{"compound": "Ba11Sb10", "space_group": "Immm", "method": "r²SCAN+rVV10", "absorption of a small sphere in water (400 to 700 nm) [μm²/μm³]": 12, "absorption of a small sphere in water (700 to 1350 nm) [μm²/μm³]": 2.6}
{"compound": "BiSnPd2", "space_group": "Pmmn", "method": "DFT (r2SCAN)", "volume [Å³/atom]": 21.3}
{"compound": "CaHf2ZrN4", "space_group": "Imma", "method": "DFT (r2SCAN)", "quadrupole coupling size (Zr) [MHz]": 5.95, "highest NQR line (Zr) [MHz]": 1.70}
{"compound": "Au2SrO4", "space_group": "I4_1/a", "method": "DFT (r2SCAN)", "elastic constant (C11) [GPa]": 147, "elastic constant (C12) [GPa]": 69.7, "elastic constant (C13) [GPa]": 82.3, "elastic constant (C33) [GPa]": 258, "elastic constant (C44) [GPa]": 48.6, "elastic constant (C66) [GPa]": 41.4}